DFT results

crystal; symmetry; theory; remark; result
Sr2SiN2F2; No. 164; GGA-PBEsol; doubtful; directionally averaged hole effective mass (harmonic mean) 3.889 m0
NaAsTe2; No. 166; r²SCAN; -; directionally averaged hole effective mass (harmonic mean) 0.402 m0
RbInO2; R3m; mBJ; doubtful; directionally averaged hole effective mass (harmonic mean) 2.304 m0
zinc lead telluride ZnPb3Te4; No. 160; optPBE-vdW; -; directionally averaged hole effective mass (harmonic mean) 0.456 m0
Mg5HgS3Se3; No. 156; GGA-PBEsol; -; "directionally averaged hole effective mass (harmonic mean) 0.423 m0; polycrystalline shear modulus in the Voigt-Reuss-Hill approximation 15.92 GPa; E_VRH 43.37 GPa; C11 80.01 GPa; C12 42.07 GPa"
CdBe2S2Se; No. 36; SCAN; -; directionally averaged hole effective mass (harmonic mean) 0.445 m0
LiCuInAlTe2S2; P1; r²SCAN; -; "directionally averaged hole effective mass (harmonic mean) 0.492 m0; highest Gamma-point phonon wavenumber of the calculated cell 415.3 cm-1; energy of mixing ΔE_mix (reference states: LiCuInAlTe4 and LiCuInAlS4, both in space group I-4) 29.04 meV/atom"
Li4Sr3SnGeN6; Cm; LAK; doubtful; directionally averaged hole effective mass (harmonic mean) 1.467 m0
CaBa2Na3P2Sb; No. 38; r2SCAN+D4; -; "directionally averaged hole effective mass (harmonic mean) 0.450 m0; highest Gamma-point phonon wavenumber of the calculated cell 224.1 cm-1; energy of mixing ΔE_mix (reference states: Na3Ba3P2Sb and Na3Ca3P2Sb, both in space group P-62m) 8.525 meV/atom"
Mg2SrPAs; No. 156; GGA-PBEsol; -; "directionally averaged hole effective mass (harmonic mean) 0.287 m0; polycrystalline shear modulus in the Voigt-Reuss-Hill approximation 39.91 GPa; E_VRH 96.13 GPa; C11 107.8 GPa; C12 33.07 GPa"
Ga4Se3S5; P1; GLLB-SC; -; directionally averaged hole effective mass (harmonic mean) 1.419 m0
K3Lu3Se4S2; C2/m; r2SCAN+D3(BJ); -; "directionally averaged hole effective mass (harmonic mean) 0.459 m0; energy of mixing ΔE_mix (reference states: KLuSe2 and KLuS2, both in space group P-3m1) 4.325 meV/atom"
Sn2HfSr2BaO9; No. 156; mTASK; doubtful; directionally averaged hole effective mass (harmonic mean) 1.184 m0
Na2AgAsSe4; I-4; rev-vdW-DF2; -; directionally averaged hole effective mass (harmonic mean) 1.336 m0
barium gold phosphide Ba2AuP; No. 225; GGA-PBEsol; -; "directionally averaged hole effective mass (harmonic mean) 0.223 m0; polycrystalline shear modulus in the Voigt-Reuss-Hill approximation 25.07 GPa; E_VRH 63.23 GPa; C11 84.63 GPa; C12 23.91 GPa"
calcium cadmium iodide Ca2CdI6; No. 12; HSE06+D3(BJ); -; "directionally averaged hole effective mass (harmonic mean) 0.591 m0; polycrystalline shear modulus in the Voigt-Reuss-Hill approximation 9.60 GPa; E_VRH 24.46 GPa; νH 0.274"
In2Ga3AsP4; R3m; r²SCAN; -; directionally averaged hole effective mass (harmonic mean) 0.223 m0
B2Si3GeP2; No. 5; r²SCAN; -; "directionally averaged hole effective mass (harmonic mean) 0.268 m0; highest Gamma-point phonon wavenumber of the calculated cell 760.1 cm-1; energy of mixing ΔE_mix (reference states: BSi2P and BGe2P, both in space group I-42d) 1.490 meV/atom"
CsRbHfBr4I2; Cm; MS-PBEl; doubtful; directionally averaged hole effective mass (harmonic mean) 2.355 m0
ScRbPH; No. 186; GGA-PBEsol; -; "directionally averaged hole effective mass (harmonic mean) 1.922 m0; polycrystalline shear modulus in the Voigt-Reuss-Hill approximation 12.42 GPa; E_VRH 32.91 GPa; C11 50.28 GPa; C12 30.42 GPa"
NaZrAsO5; C2/c; r2SCAN+rVV10; doubtful; directionally averaged hole effective mass (harmonic mean) 0.863 m0
scandium indium fluoride Sc2InF7; No. 65; r2SCAN+SOC; -; directionally averaged hole effective mass (harmonic mean) 2.995 m0
SnCa2GeTe4; No. 10; GGA-PBEsol; -; "directionally averaged hole effective mass (harmonic mean) 0.332 m0; polycrystalline shear modulus in the Voigt-Reuss-Hill approximation 26.73 GPa; E_VRH 66.86 GPa; νH 0.251; vL (polycrystal) 3.868 km s⁻¹"
SnIn2Si3O11; No. 1; r2SCAN+D3(BJ); doubtful; directionally averaged hole effective mass (harmonic mean) 5.279 m0